First-principles data

| Compound | Symmetry | System | Method | Result |
|---|---|---|---|---|
| SnSc6Te10 | R-3m, no. 166 | (0001)-plane biaxial strain: -1.5% | rVV10 | strain energy 3.513 meV per atom; mean biaxial stress (tension positive) -1.232 GPa |
| Ti4AlN3 | P63/mmc, no. 194 | (10-10)-plane biaxial strain: +2% | GFN1-xTB (tight binding) | strain energy 7.834 meV per atom; mean biaxial stress (tension positive) 5.929 GPa |
| Hf3VCo4 | P4/mmm, no. 123 | (001)-plane biaxial strain: -2% | SevenNet-l3i5 (machine-learned potential) | strain energy 3.363 meV per atom; mean biaxial stress (tension positive) -1.564 GPa |
| ZrTa2SnSe8 | P2/m, no. 10 | under uniaxial strain of +2% in the [010] direction | rev-vdW-DF2 | strain energy 2.438 meV per atom; longitudinal stress in uniaxial tension (+) or compression (−) 1.652 GPa |
| SiO2 | P6322, no. 182 | under uniaxial strain of -3% in the [1-100] direction | MACE-MPA-0 (machine-learned potential) | strain energy 1.956 meV per atom; longitudinal stress in uniaxial tension (+) or compression (−) -2.444 GPa |
| Cu4Zn2SiGeS8 | C2, no. 5 | under uniaxial strain of +2% in the [010] direction | MACE-MPA-0 (machine-learned potential) | strain energy 1.204 meV per atom; longitudinal stress in uniaxial tension (+) or compression (−) 1.023 GPa |
| delta′-Ti2N | - | (110) in-plane biaxial strain of +2.25%, no out-of-plane cell relaxation | GFN1-xTB (tight binding) | strain energy 17.00 meV per atom; mean biaxial stress (tension positive) 8.708 GPa |
| Ag6SeO6 | R-3 | +2% biaxial strain in the (11-20) plane, other dimensions held | PET-OMat-S (machine-learned potential) | strain energy 4.235 meV per atom; mean biaxial stress (tension positive) 2.236 GPa |
| TaMo2B2 | P4/mbm, no. 127 | (001)-plane biaxial strain: +1.6% | PET-OMat-S (machine-learned potential) | strain energy 9.052 meV per atom; mean biaxial stress (tension positive) 7.232 GPa |
| Pb3Mg2Se5 | R-3m, no. 166 | (11-20)-plane biaxial strain: +2% | DFT (PBEsol) | strain energy 5.888 meV per atom; mean biaxial stress (tension positive) 1.870 GPa |
| BiBr3 | P21/c, no. 14 | under uniaxial strain of -0.5% in the [010] direction | rev-vdW-DF2 | strain energy 0.063 meV per atom; longitudinal stress in uniaxial tension (+) or compression (−) -0.087 GPa |
| Bi2CN2O2 | P-3m1 | -1.2% biaxial strain in the (10-10) plane | DFT (r2SCAN) | strain energy 2.354 meV per atom; mean biaxial stress (tension positive) -1.856 GPa |
| Al5Ga3P4As4 | P1, no. 1 | under uniaxial strain of -4.5% in the [100] direction | GFN1-xTB (tight binding) | strain energy 9.719 meV per atom; longitudinal stress in uniaxial tension (+) or compression (−) -3.035 GPa |
| La2GeCl2 | R-3m, no. 166 | (0001)-plane biaxial strain: +2.4% | rev-vdW-DF2 | strain energy 8.662 meV per atom; mean biaxial stress (tension positive) 1.945 GPa |
| BaZrN2 | R-3m, no. 166 | (10-10)-plane biaxial strain: +1.6% | MACE-MPA-0 (machine-learned potential) | strain energy 6.785 meV per atom; mean biaxial stress (tension positive) 4.040 GPa |
| Ba2HfOS3 | Immm | +1% biaxial strain in the (001) plane | DFT (PBEsol) | strain energy 2.766 meV per atom; mean biaxial stress (tension positive) 1.915 GPa |